Simulation summary

With DFT (r2SCAN), we obtain for the (100) tetragonal YScN2 surface (space group P4/mmm) (top layer half a plane of YN, then ScN) a surface energy σ of 1.6 J m-2.
Calculations on the (10-10) trigonal RbScCr2O8 surface (space group P-3m1) (top layer O (out of CrO2), then CrO (out of CrO2) and 2 O) with DFT (r2SCAN) yield a surface energy σ of 0.5 J m-2.